Computed values

According to revPBE, uranium diarsenide (space group P4/nmm) has an energy of formation of -0.63 eV/atom. Experiment gives it a formation enthalpy of -252 kJ/mol (298 K).